compound & space group & theory & remark & result \\
\hline
junction between Al₀.₀₆₂₅Ga₀.₉₃₇₅As₀.₅P₀.₅ and Al₀.₁₈₇₅Ga₀.₈₁₂₅As₀.₇₅P₀.₂₅, pseudomorphic on In₀.₁₂₅Ga₀.₈₇₅P(110) & - & HSE06+SOC & - & Ec(Al₀.₁₈₇₅Ga₀.₈₁₂₅As₀.₇₅P₀.₂₅) - Ec(Al₀.₀₆₂₅Ga₀.₉₃₇₅As₀.₅P₀.₅) -0.140 eV; Ev(Al₀.₀₆₂₅Ga₀.₉₃₇₅As₀.₅P₀.₅) - Ev(Al₀.₁₈₇₅Ga₀.₈₁₂₅As₀.₇₅P₀.₂₅) -0.123 eV; calculated band gap of Al₀.₀₆₂₅Ga₀.₉₃₇₅As₀.₅P₀.₅ 1.89 eV; calculated band gap of Al₀.₁₈₇₅Ga₀.₈₁₂₅As₀.₇₅P₀.₂₅ 1.63 eV \\
F-43m CdS(110) on Fm-3m KBr(110) & - & r²SCAN+rVV10 & - & separation work 0.316 J m⁻²; closest atomic contact across the interface 2.78 Å; interface dipole 1.37 eV \\
V6C5 & P3112 & r²SCAN & - & total magnetic moment per atom 0.00 μ_B/atom \\
rhombohedral Y₂C(10-14) grown on orthorhombic YAlO₃(001) & - & r²SCAN+rVV10 & this method failed a lab check: work of separation & separation work 1.77 J m⁻² \\
cubic Gd₂O₃(110)/cubic Cs₂SnCl₆(110) interface & - & r²SCAN+rVV10 with HSE06 band edges & 4f levels left out & Ev(Gd₂O₃) - Ev(Cs₂SnCl₆) 1.76 eV; Ec(Gd₂O₃) - Ec(Cs₂SnCl₆) 3.24 eV \\
hexagonal MoC(10-10)/tetragonal RbAgO(110) interface & - & r²SCAN+rVV10 with HSE06 band edges & this method failed a lab check: a barrier's change between two metals on one substrate & electron injection barrier 1.69 eV; hole injection barrier 1.19 eV \\
hexagonal Mg(10-10) grown on orthorhombic CrB(111) & - & r²SCAN+rVV10 & - & separation work 2.34 J m⁻²; closest atomic contact across the interface 2.19 Å; contact potential difference V_CPD -1.49 eV \\
cubic SrO(100)/hexagonal GaN(10-10) interface & - & r²SCAN+rVV10 with HSE06 band edges & - & Ev(SrO) - Ev(GaN) -1.24 eV; Ec(SrO) - Ec(GaN) 0.339 eV \\